## Ti$_{2}$NiAl$_{5}$ in P2, monoclinic
PET-OMat-S (machine-learned potential) results
volume per atom: 15 Å³/atom

## GeZr$_{2}$SiO$_{8}$ in Cmmm, orthorhombic, Cmm2-ordered, unlike-pair fraction 80%
r2SCAN meta-GGA results
volume per atom: 11 Å³/atom

## YSc$_{2}$AlN$_{4}$ in Cm, monoclinic
DFT (PBEsol) results
remark: doubtful: the gap is so narrow that the bands may be inverted
effective mass of electrons: 0.25 m_e

## VMoO5 in P4/n
DFT-LDA results
magnetic moment: 0.1 μB/atom